reaction Zr(C<sub>2</sub>H<sub>4</sub>)Cl<sub>3</sub>* → ZrCl<sub>3</sub>* + C<sub>2</sub>H<sub>4</sub>* on Al-terminated D0₂₃-ZrAl<sub>3</sub>(110) by RPBE//rev-vdW-DF2 => activation energy from the adsorbed reactant 1.10 eV
reaction Ru(PhEt)(chd)* → Ru(cyclo[C(CHCH3)CHCHCHCHCH])(chd)* + H* on Ru(10-11), PhEt: ethylbenzene, chd: 1,3-cyclohexadiene by optB88-vdW//rev-vdW-DF2 (remark: the same calculation in rev-vdW-DF2 missed its lab check; an adsorbed state has a lower form, perhaps behind a barrier) => activation energy from the adsorbed reactant 0.60 eV
O<sub>2</sub>* → 2 O* on Me-amd-precovered Rh(111) (2.5 Me-amd nm⁻²), 1.57 nm² cell, Me-amd: N,N'-dimethylacetamidinate by optB88-vdW//rev-vdW-DF2 (remark: the same calculation in rev-vdW-DF2 missed its lab check on clean surfaces' barriers) => activation energy from the adsorbed reactant 0.06 eV, E<sub>a</sub> of the reverse step, with the products adsorbed apart as the reference 2.57 eV
reaction H2* → 2 H* on Al/Ir-terminated IrAl(110) precovered with 3.9 Al per nm², slab cell with a surface area of 1.02 nm² by optB88-vdW//rev-vdW-DF2 (remark: the same calculation in rev-vdW-DF2 missed its lab check on clean surfaces' barriers) => activation energy from the adsorbed reactant 1.20 eV, E<sub>a</sub> of the reverse step, with the products adsorbed apart as the reference 2.40 eV, transition-state level on the energy profile, with the gas-phase reactant as zero 1.12 eV
CHCHCHCHC* → CCHCHCHC* + H* on Al/Ru-terminated RuAl(110) by optB88-vdW//rev-vdW-DF2 (remark: the same calculation in rev-vdW-DF2 missed its lab check) => activation energy from the adsorbed reactant 0.03 eV
reaction Al(CH3)3* → Al(CH3)2* + CH3* on Al-terminated θ-CuAl2(001) precovered with 2.2 Me-amd per nm², 1.83 nm² cell, Me-amd: N,N'-dimethylacetamidinate by r²SCAN+rVV10//rev-vdW-DF2 (remark: the same calculation in rev-vdW-DF2 missed its lab check on clean surfaces' barriers; the layer has a lower arrangement that the search missed) => activation energy from the adsorbed reactant 0.43 eV, E<sub>a</sub> of the reverse step, with the products adsorbed apart as the reference 0.59 eV, transition-state level on the energy profile, with the gas-phase reactant as zero -0.82 eV
transfer of CH<sub>2</sub>CHCHCH from adsorbed Ir(CH<sub>2</sub>CHCHCH) to the Ir(100) surface, leaving an Ir adatom by r²SCAN+rVV10//rev-vdW-DF2 (remark: the same calculation in rev-vdW-DF2 missed its lab check) => activation energy from the adsorbed reactant 0.74 eV
splitting of chemisorbed CH<sub>2</sub>OH into adsorbed CHOH and a hydrogen adatom on Al-terminated NiAl(100) by RPBE//rev-vdW-DF2 => activation energy from the adsorbed reactant 1.43 eV
bond-breaking step CH<sub>3</sub>OH* → CH<sub>3</sub>O* + hydrogen adatom on molybdenum (110) with a preadsorbed PF<sub>3</sub> density of 3.6 nm⁻², slab cell with a surface area of 1.12 nm² by optB88-vdW//rev-vdW-DF2 (remark: the same calculation in rev-vdW-DF2 missed its lab check on clean surfaces' barriers) => activation energy from the adsorbed reactant 0.48 eV, E<sub>a</sub> of the reverse step, with the products adsorbed apart as the reference 1.84 eV, E<sub>TS</sub>(covered) − E<sub>TS</sub>(clean), both relative to the gas phase -0.21 eV
the reaction W(CO)4* → W(CO)3* + CO* on W(110) by optB88-vdW//rev-vdW-DF2 (remark: the same calculation in rev-vdW-DF2 missed its lab check; a ligand is bound by another atom than usual) => activation energy from the adsorbed reactant 0.82 eV
the reaction PF3* → PF2* + F* on Pt(111) by RPBE//rev-vdW-DF2 => activation energy from the adsorbed reactant 1.49 eV, transition-state level on the energy profile, with the gas-phase reactant as zero 0.42 eV
Co(PF<sub>3</sub>)<sub>3</sub>(ads) → Co(PF<sub>3</sub>)<sub>2</sub>(ads) + PF<sub>3</sub>(ads) on mixed-terminated (Co/Si) CoSi<sub>2</sub>(110) by optB88-vdW//rev-vdW-DF2 (remark: the same calculation in rev-vdW-DF2 missed its lab check) => activation energy from the adsorbed reactant 0.79 eV